We ran r²SCAN on a freestanding (100) thin film (t = 0.74 nm) of Ni2Si (Pnma) (18 atomic layers, both faces Ni-terminated and cut 0.63 Å above the next Ni layer, 300 K, current along [010]) (remark: not checked against measurements) and found that its ballistic conductance per unit width G/W is 7.33 G₀/nm, its ballistic conductance normalised to cross-sectional area is 0.767 ×10¹⁵ S/m², its conductance per unit cross section relative to bulk in the ballistic limit is 1.18 and its σ/σ_bulk (same constant τ) is 1.05.
When a free-standing 4.12 nm thick (001) film of NbAs (I41md) (28 atomic layers, unlike faces with the top one Nb-terminated, 300 K, current along the more conductive in-plane <100> axis) is calculated with r²SCAN (remark: not checked against measurements; magnetic here, unlike the bulk, perhaps spuriously; very sensitive to the Fermi level), the ballistic conductance per unit width G/W is 7.09 G₀/nm, the ballistic conductance normalised to cross-sectional area is 0.133 ×10¹⁵ S/m², the conductance per unit cross section relative to bulk in the ballistic limit is 2.64, the σ/σ_bulk (same constant τ) is 2.12 and the percentage of ballistic conductance carried by majority-spin electrons is 50 %.
When a free-standing 0.57 nm thick (001) film of TaP (I41md) (4 atomic layers, unlike faces with the top one Ta-terminated, with 9 F atoms/nm² adsorbed in an ordered layer on the top face, 300 K, current along the less conductive in-plane <100> axis) is calculated with RPBE on rescaled r2SCAN geometries (remark: not checked against measurements), the width-normalized ballistic conductance at ΔEF = -0.2 eV is 3.00 G₀/nm, the width-normalized ballistic conductance at ΔEF = -0.1 eV is 2.56 G₀/nm, the width-normalized ballistic conductance at ΔEF = +0.1 eV is 2.65 G₀/nm and the width-normalized ballistic conductance at ΔEF = +0.2 eV is 2.43 G₀/nm.
We ran PBEsol + non-self-consistent spin-orbit coupling on rescaled r2SCAN geometries on a freestanding (111) thin film (t = 0.71 nm) of Au (Fm-3m) (3 atomic layers, with 6.8 H atoms/nm² adsorbed in an ordered layer on the top face, 300 K, current along [10-1]) (remark: not checked against measurements) and found that its width-normalized ballistic conductance at ΔEF = -0.2 eV is 6.36 G₀/nm, its width-normalized ballistic conductance at ΔEF = -0.1 eV is 6.65 G₀/nm, its width-normalized ballistic conductance at ΔEF = +0.1 eV is 6.27 G₀/nm and its width-normalized ballistic conductance at ΔEF = +0.2 eV is 6.36 G₀/nm.